Crystal, Symmetry, Case, Method, Calculated lowest direct band-gap energy E_dir [eV]
C₁₀H₆S₂, "P1̄, triclinic", -, HSE06+D3(BJ), 3.183
Zn₇STe₆, "I4̄m2, tetragonal", -, PBEsol, 1.120
Ag2Li2TiS4, I-42m, -, HSE06, 3.220
C6H6BFO2, P21/c, +1% biaxial strain in the (010) plane, r2SCAN, 4.195